crystal & space group & system & method & remark & result \\
\hline
NbBiCa2O6 & Amm2, #38 & Pb substituting for Ca, 1/8 substitution & BLYP & doubtful: it includes the strain energy of another functional's geometry & substitutional energy 4.16 eV \\
NaBeAs & P63/mmc & (11-20) surface, 3.8 Å film & r2SCAN & - & ionization potential (IP) 4.33 eV \\